DFT (r2SCAN) run on LiBa2AlGe2 in Ibam finished: volume-normalised absorption cross-section of a small spherical particle in water over 400–700 nm = 11 μm²/μm³, volume-normalised absorption cross-section of a small spherical particle in water over 700–1350 nm = 2.5 μm²/μm³
DFT (r2SCAN) run on CaRuSi2 in P21/m finished: volume-normalised absorption cross-section of a small spherical particle in water over 400–700 nm = 15 μm²/μm³, volume-normalised absorption cross-section of a small spherical particle in water over 700–1350 nm = 8.9 μm²/μm³
DFT (r2SCAN) run on Hf2ZnGe4 in Cmcm finished: volume-normalised absorption cross-section of a small spherical particle in water over 400–700 nm = 10 μm²/μm³, volume-normalised absorption cross-section of a small spherical particle in water over 700–1350 nm = 3.8 μm²/μm³
DFT (r2SCAN) run on Ta2Ru5Si in Pbam finished: volume-normalised absorption cross-section of a small spherical particle in water over 400–700 nm = 6.3 μm²/μm³, volume-normalised absorption cross-section of a small spherical particle in water over 700–1350 nm = 3.9 μm²/μm³
DFT (r2SCAN) run on ErIrSn in P-62m finished: volume-normalised absorption cross-section of a small spherical particle in water over 400–700 nm = 11 μm²/μm³, volume-normalised absorption cross-section of a small spherical particle in water over 700–1350 nm = 7.3 μm²/μm³
DFT (r2SCAN) run on Sr3Sn2N2 in I4/mmm finished: volume-normalised absorption cross-section of a small spherical particle in water over 400–700 nm = 25 μm²/μm³, volume-normalised absorption cross-section of a small spherical particle in water over 700–1350 nm = 13 μm²/μm³
DFT (r2SCAN) run on MgAg3Zn2 in P4/mmm finished: volume-normalised absorption cross-section of a small spherical particle in water over 400–700 nm = 19 μm²/μm³, volume-normalised absorption cross-section of a small spherical particle in water over 700–1350 nm = 1.0 μm²/μm³
DFT (r2SCAN) run on Y2Rh2Si3 in Cmcm finished: volume-normalised absorption cross-section of a small spherical particle in water over 400–700 nm = 16 μm²/μm³, volume-normalised absorption cross-section of a small spherical particle in water over 700–1350 nm = 5.4 μm²/μm³
DFT (r2SCAN) run on YMgCuIn in F-43m finished: volume-normalised absorption cross-section of a small spherical particle in water over 400–700 nm = 14 μm²/μm³, volume-normalised absorption cross-section of a small spherical particle in water over 700–1350 nm = 7.1 μm²/μm³
DFT (r2SCAN) run on CePdAs in P63/mmc finished: volume-normalised absorption cross-section of a small spherical particle in water over 400–700 nm = 13 μm²/μm³, volume-normalised absorption cross-section of a small spherical particle in water over 700–1350 nm = 1.7 μm²/μm³
DFT (r2SCAN) run on Ir2Ga in P2/m finished: volume-normalised absorption cross-section of a small spherical particle in water over 400–700 nm = 13 μm²/μm³, volume-normalised absorption cross-section of a small spherical particle in water over 700–1350 nm = 4.1 μm²/μm³
DFT (r2SCAN) run on MgHfZr2N4 in P2/m finished: volume-normalised absorption cross-section of a small spherical particle in water over 400–700 nm = 34 μm²/μm³, volume-normalised absorption cross-section of a small spherical particle in water over 700–1350 nm = 10 μm²/μm³